DFT results

We ran r2SCAN+rVV10 on SiH2(NEt2)2 adsorbed on Si(111), with one CH3 on each top Si atom (0.65 intact molecules per nm²) and found that its deformation energy of the surface is 0.00 eV, its deformation energy of the adsorbate is 0.06 eV, its interaction energy of the deformed adsorbate and surface is -0.60 eV and its nonlocal dispersion term of the adsorption energy is -0.45 eV.

When hexafluoroacetylacetone (enol) adsorbed on amorphous SiO2 with 4.1 OH per nm² (coverage 0.69 per nm², intact) is calculated with r2SCAN+rVV10 (remark: one small patch, and a learned potential made the glass; the surface is metastable, as it has a lower form), the deformation energy of the surface is 0.09 eV, the deformation energy of the adsorbate is 0.03 eV, the interaction energy of the deformed adsorbate and surface is -1.04 eV and the nonlocal dispersion term of the adsorption energy is -0.43 eV.